Simulation summary

According to RPBE on rescaled r²SCAN geometries, RhSi in No. 198 (remark: not checked against measurements) has a bulk Sharvin conductance per unit area in the [1-21] direction at room temperature of 0.105 ×10¹⁵ S/m².
According to RPBE on rescaled PBEsol geometries, Co in No. 225 (remark: not checked against measurements) has a bulk Sharvin conductance per unit area in the [1-21] direction at room temperature of 1.60 ×10¹⁵ S/m².
At the PBEsol + non-self-consistent spin-orbit coupling on rescaled r²SCAN geometries level, Ag in No. 225 (remark: not checked against measurements) shows a bulk Sharvin conductance per unit area in the [011] direction at room temperature of 0.925 ×10¹⁵ S/m².
At the RPBE on rescaled r²SCAN geometries level, TiSi2 in No. 70 (with a the shortest axis and c the longest) (remark: not checked against measurements) shows a bulk Sharvin conductance per unit area in the [001] direction at room temperature of 0.528 ×10¹⁵ S/m².
At the GGA-PBEsol level, Pt in No. 225 (remark: not checked against measurements) shows a bulk Sharvin conductance per unit area in the [10-1] direction at room temperature of 2.14 ×10¹⁵ S/m².
According to RPBE on rescaled r²SCAN geometries, Al in No. 225 (remark: not checked against measurements) has a bulk Sharvin conductance per unit area in the [1-21] direction at room temperature of 1.48 ×10¹⁵ S/m².
At the PBEsol on rescaled r²SCAN geometries level, CoSi in P213 (remark: not checked against measurements) shows a bulk Sharvin conductance per unit area in the [10-1] direction at room temperature of 0.0761 ×10¹⁵ S/m².
At the RPBE on rescaled r²SCAN geometries level, NiAl in No. 221 (remark: not checked against measurements) shows a bulk Sharvin conductance per unit area in the [010] direction at room temperature of 0.966 ×10¹⁵ S/m².
At the RPBE on rescaled r²SCAN geometries level, Au in No. 225 (remark: not checked against measurements) shows a bulk Sharvin conductance per unit area in the [001] direction at room temperature of 0.839 ×10¹⁵ S/m².
According to r²SCAN on rescaled PBEsol geometries, CoAl in No. 221 (remark: not checked against measurements) has a bulk Sharvin conductance per unit area in the [010] direction at room temperature of 0.416 ×10¹⁵ S/m².
According to PBEsol + non-self-consistent spin-orbit coupling on rescaled r²SCAN geometries, RuSi in No. 221 (remark: not checked against measurements) has a bulk Sharvin conductance per unit area in the [010] direction at room temperature of 0.439 ×10¹⁵ S/m².
According to RPBE on rescaled r²SCAN geometries, Mo3Si in No. 223 (remark: not checked against measurements) has a bulk Sharvin conductance per unit area in the [100] direction at room temperature of 0.804 ×10¹⁵ S/m².
At the RPBE on rescaled r²SCAN geometries level, RuAl in No. 221 (remark: not checked against measurements) shows a bulk Sharvin conductance per unit area in the [10-1] direction at room temperature of 1.33 ×10¹⁵ S/m².
At the r²SCAN level, IrAl in No. 221 (remark: not checked against measurements) shows a bulk Sharvin conductance per unit area in the [011] direction at room temperature of 0.306 ×10¹⁵ S/m².
According to PBEsol on rescaled r²SCAN geometries, Mo in No. 229 (remark: not checked against measurements) has a bulk Sharvin conductance per unit area in the [111] direction at room temperature of 1.29 ×10¹⁵ S/m².
At the PBEsol + non-self-consistent spin-orbit coupling on rescaled r²SCAN geometries level, Mo2N in No. 141 (remark: not checked against measurements) shows a bulk Sharvin conductance per unit area in the [100] direction at room temperature of 0.941 ×10¹⁵ S/m².
At the r²SCAN level, Ir in No. 225 (remark: not checked against measurements) shows a bulk Sharvin conductance per unit area in the [111] direction at room temperature of 1.89 ×10¹⁵ S/m².
At the PBEsol + non-self-consistent spin-orbit coupling on rescaled r²SCAN geometries level, TaP in I41md (remark: not checked against measurements) shows a bulk Sharvin conductance per unit area in the [010] direction at room temperature of 0.0357 ×10¹⁵ S/m².
At the RPBE on rescaled r²SCAN geometries level, PtAl in No. 198 (remark: not checked against measurements) shows a bulk Sharvin conductance per unit area in the [100] direction at room temperature of 0.232 ×10¹⁵ S/m².
According to PBEsol on rescaled r²SCAN geometries, W in No. 229 (remark: not checked against measurements) has a bulk Sharvin conductance per unit area in the [100] direction at room temperature of 0.989 ×10¹⁵ S/m².
At the RPBE on rescaled r²SCAN geometries level, NbSi2 in No. 180 (remark: not checked against measurements) shows a bulk Sharvin conductance per unit area in the [2-1-10] direction at room temperature of 0.354 ×10¹⁵ S/m².
According to PBEsol on rescaled r²SCAN geometries, Ru in P63/mmc (remark: not checked against measurements) has a bulk Sharvin conductance per unit area in the [1-210] direction at room temperature of 1.47 ×10¹⁵ S/m².
At the PBEsol on rescaled r²SCAN geometries level, Rh in No. 225 (remark: not checked against measurements) shows a bulk Sharvin conductance per unit area in the [111] direction at room temperature of 2.22 ×10¹⁵ S/m².
At the PBEsol on rescaled r²SCAN geometries level, Al3Sc in No. 221 (remark: not checked against measurements) shows a bulk Sharvin conductance per unit area in the [1-21] direction at room temperature of 0.567 ×10¹⁵ S/m².